According to DFT (PBEsol), monoclinic Li$_{2}$BAsO$_{4}$ [Pc] has a mass per unit volume of 2.33 g/cc.
At the r2SCAN+rVV10 level, SbTeI [P3m1] shows a m$_{e}$* of 0.46 m0.
At the r2SCAN meta-GGA level, orthorhombic HfO$_{5}$Cl$_{2}$ [I2$_{1}$2$_{1}$2$_{1}$] shows a calculated band gap E$_{g}$ of 2.8 eV.
At the r2SCAN meta-GGA level, cubic OsYKH$_{6}$ [F-43m] shows an enthalpy of formation of -0.5 eV/atom.
At the r2SCAN+rVV10 level, Ra2ZrSe4 [Pbam] (remark: without LO-TO splitting) shows a highest Γ-point phonon frequency of 250 cm-1.
According to r2SCAN+rVV10, monoclinic SnNa$_{4}$O$_{3}$ [Cc] has a V/N of 16 A^3/atom.
According to r2SCAN+rVV10, orthorhombic BiIn$_{13}$Ba$_{2}$Te$_{2}$ [Cmcm] (wavelength: 633, thickness: 10) has a minimum plasma frequency over polarization directions of 0.14 eV, an ω$_{p}$,mid/ω$_{p}$,max (principal values) of 0.97, a reflectivity at 633 nm of 80 %, a plasmonic FOM (−Re ε/Im ε) at 633 nm of 1.54, a L* value of 91 and an a* (+ red, − green) of 0.00.
According to r2SCAN+rVV10, rhombohedral Co$_{2}$LiKO$_{4}$ [R-3m] has an enthalpy of formation of -1.6 eV/atom.
According to vdW-DF3-opt2, Bi2CdZnO6 [R3] has a polar well depth of 46.2 meV atom⁻¹.
At the r2SCAN meta-GGA level, monoclinic NbSb$_{2}$ [C2/m] shows a bandwidth of hyperbolic dispersion of 0.00 eV, a chroma of 3, a L* value of 76, an a* (+ red, − green) of 1, a b* value of -3 and an α$_{sol}$ (flat surface) of 51 %.
According to r2SCAN meta-GGA, trigonal BaRa$_{2}$F$_{6}$ [P-3m1] has a mass per unit volume of 6.15 g/cc, a ΔE vs. competing phases of 3 meV atom⁻¹ and a crystal binding energy relative to isolated atoms of 5.24 eV/atom.
According to r2SCAN meta-GGA, NaLiTa2O4 [R3m] (temperature: 300) has a proportion of heat-carrying phonon scattering due to four-phonon interactions in an r2SCAN BTE calculation at 300 K of 13 % and a r2SCAN BTE mean free path Λ$_{50}$ at 50% thermal conductivity accumulation at 300 K of 39.2 nm.
According to PBEsol with the coupling to phonons, Pb2InSnTe4 [R-3m] has a Sommerfeld constant γ of 13.68 mJ/(mol K²).
According to a fit to the RPA's screening (on r2SCAN's bands), monoclinic ZnBr$_{3}$Cl [C2/c] has a reciprocal screening length of 1.13 Å⁻¹.
According to r2SCAN+D4, orthorhombic Ga$_{9}$Sb$_{7}$H$_{2}$Te$_{2}$ [Amm2] has a calculated band gap E$_{g}$ of 0.9 eV.
At the r2SCAN meta-GGA level, Na2GeO3 [Cmc21] (remark: without LO-TO splitting) shows a highest Γ-point phonon frequency of 792 cm-1.